crystal; symmetry; system; functional; remark; result
Cu2SiTe3; Cc, #9; -; hybrid DFT (HSE06); -; theoretical band gap 0.85 eV
Ti3AlB4; Pmmm; Cd substituting for Al, 1 in 4; DFT (r2SCAN); -; substitution energy 0.94 eV
Zr3AlS; Cmcm, #63; neutral aluminum-on-zirconium antisite defect (AlZr) (15-fold site), calculated in a cell of 30 atoms; TM; -; density of states within about 0.4 eV of the Fermi level 0.645 states/eV per atom
ordered Zn0.75Hg0.25Se; Cm, #8; -; hybrid DFT (HSE06); -; volume 24.7 Å³/atom
CoRhAs2; P21/m, #11; -; OFR2; doubtful: it includes the strain energy of another functional's geometry; formation energy -0.39 eV/atom
La5Sn3O; P63/mcm, #193; -; r2SCAN+D3(BJ); -; density of states within about 0.4 eV of the Fermi level 0.540 states/eV per atom
ScNiF5; C2/c, #15; neutral fluorine-site vacancy (VF) (3-fold site), relative to the pure elements, supercell of 28 atoms; r2SCAN+rVV10; "not the ground state; doubtful: it includes the strain energy of another functional's geometry"; formation energy 5.16 eV
FePt9Ga2; P4/mmm; neutral Ga-on-Pt antisite (site 3 of 4), 48-atom cell, from the pure elements; DFT (r2SCAN); not the ground state; formation energy -0.82 eV
CoGa2Al6; P31m; neutral Al-on-Ga antisite, 54-atom cell, from the pure elements; vdW-DF2; -; formation energy -0.13 eV
CaAuBi2; P4/nmm, #129; -; DFT-PBEsol; -; bulk modulus 55 GPa
Au2Ag6Sb; -; (010) slab, about 13 Å thick, orientation given in the ordered crystal's axes, with mercury in place of the outermost silver; DFT-PBEsol; -; density of states within about 0.2 eV of the Fermi level 0.324 states/eV per atom
VPd11; Cmmm, #65; (010)-oriented surface, film 5.8 angstroms in thickness; DFT-PBEsol; -; density of states within about 0.2 eV of the Fermi level 1.328 states/eV per atom
ditantalum silicide (Ta2Si); I4/mcm, #140; substitutional gold on the silicon site (AuSi), 1-in-8 replacement; LAK; doubtful: it includes the strain energy of another functional's geometry; substitution energy 2.18 eV
Ba6AgN; R-3, #148; neutral barium-site vacancy (VBa), calculated in a cell of 32 atoms; DFT-PBEsol; -; density of states within about 0.4 eV of the Fermi level 1.157 states/eV per atom
ordered Cd0.5Hg0.5Ge0.5Si0.5P2; I-4, #82; -; BEEF-vdW; -; electron effective mass 0.08 m_e
ordered GaTe0.375Se0.625; Cm, #8; atomically thin sheet, 1-layer slab; r2SCAN-L; doubtful; electron affinity 3.86 eV
ordered Hf0.5Zr0.25Ti0.25Ir2Zn; Imm2, #44; -; DFT (LDA); doubtful: it includes the strain energy of another functional's geometry; energy of mixing from HfTiIr4Zn2 and HfZrIr4Zn2 in the I-4m2 structure 4.314 meV/atom
As2Te5; C2/m, #12; neutral tellurium self-interstitial (Te(i)), calculated in a cell of 35 atoms; MS-B86bl; -; density of states within about 0.4 eV of the Fermi level 0.285 states/eV per atom
Ag2CuIn4; C2/m, #12; (100)-oriented surface, film 11.9 angstroms in thickness; hybrid DFT (HSE06); doubtful: it includes the strain energy of another functional's geometry; surface energy 0.71 J/m2
Mg2Zn3SSe4; R3m; (11-20) surface, 8.0 Å film; DFT (r2SCAN); -; surface energy 0.44 J/m2
Zr3In; I4/mmm, #139; substitutional tantalum on the zirconium site (TaZr) (site 1 of 2), 1-in-27 replacement; SG4; -; density of states within about 0.4 eV of the Fermi level 0.991 states/eV per atom
Ca3MgIn; Cmcm; (001) surface, 10.9 Å film; DFT (r2SCAN); -; density of states within about 0.2 eV of the Fermi level 0.630 states/eV per atom
CsRbH2BrCl3; C2, #5; -; rSCAN; doubtful: it includes the strain energy of another functional's geometry; energy of mixing from CsRbH2Cl4 and CsRbH2Br4 in the I422 structure 0.812 meV/atom
ordered Sn0.5Ge0.5Si2N4; I-4, #82; neutral tin-site vacancy (VSn), relative to the pure elements, supercell of 56 atoms; SevenNet-l3i5 (machine-learned potential); -; formation energy 6.58 eV